Q: What does ωB97M-V//ωB97X-D3(BJ) give for the gas-phase reaction MoO2Br2 + cyclo[CH2SiH2CH2SiH2] → MoO2(CH2SiH2CH2SiH2Br)Br (second reactant: a molecular model of a carbosilane ring of two Si; surface modeled: a low-k organosilicate) (remark: not checked against measurements)?
A: The Δ‡H at 298 K (singlet PES, referenced to separated reactants) is 116.8 kJ/mol.

Task: estimate the PBE0-D3(BJ)//ωB97X-D3(BJ) result for the gas-phase oxidative addition Rh(acac) + CH3OH → RhH(CH3O)(acac) (acac: acetylacetonate) (remark: the same calculation in ωB97M-V missed its lab check on activation energies; a ground state's spin is unsure).
Answer: Δ‡H at 298 K (singlet PES, referenced to separated reactants) -21.6 kJ/mol

Task: estimate the ωB97M-V//PBE0-D3(BJ) result for the gas-phase reaction Al(C2H5)2Cl → AlH(C2H5)Cl + C2H4 (remark: this method missed its lab check on main-group barriers).
Answer: activation enthalpy of an individual reaction step at 298 K 139.5 kJ/mol

Task: estimate the ωB97M(2)//PBE0-D3(BJ) result for the gas-phase reaction InMe2(NHMe) → InHMe2 + HN=CH2 (remark: not checked against measurements).
Answer: single-step barrier height in enthalpy at 298 K 143.6 kJ/mol

Task: estimate the r2SCAN-D4//PBE0-D3(BJ) result for the gas-phase reaction Ga(iPr)3 → GaH(iPr)2 + propene (remark: the same calculation in ωB97M-V missed its lab check).
Answer: single-step barrier height in enthalpy at 298 K 116.5 kJ/mol

Task: estimate the r2SCAN-D4//PBE0-D3(BJ) result for the gas-phase reaction NiF2 + H2 → NiHF + HF (remark: not checked against measurements; the saddle lies below the separated products; oxidative addition wasn't searched).
Answer: ΔH‡ (298 K), one step, relative to separated reactants 68.8 kJ/mol

Q: What does PW6B95-D3(BJ)//ωB97X-D3(BJ) give for the ligand-exchange pathway from Si(CH3)4 + BH3 to SiH(CH3)3 + BH2CH3 in the gas phase (remark: not checked against measurements)?
A: The Δ‡H at 298 K (singlet PES, referenced to separated reactants) is 41.3 kJ/mol.

Task: estimate the ωB97M(2)//PBE0-D3(BJ) result for the gas-phase reaction Si(tBu)(OMe)3 → SiH(OMe)3 + Me2C=CH2 (remark: not checked against measurements).
Answer: single-step barrier height in enthalpy at 298 K 345.4 kJ/mol